crystal, case, functional, result
single C_Ir defect on a site 4.6 Å under the stepped (211) surface of Ir, C relaxes off the site, rev-vdW-DF2, height h of C above the top atoms of the bare surface -2.77 Å; Δr(C) relative to the lattice site 2.23 Å; d_min(C–Ir) 2.00 Å; Bader net atomic charge Q(C) -0.49 e; maximum displacement of the host atoms 0.37 Å
C in place of one Si atom 0.6 Å below the Ni-terminated δ-Ni2Si(100) surface, axes b < a < c, rev-vdW-DF2, height h of C above the top atoms of the bare surface -0.25 Å; Δr(C) relative to the lattice site 0.50 Å; d_min(C–Ni) 1.90 Å; Bader net atomic charge Q(C) -0.70 e; maximum displacement of the host atoms 0.57 Å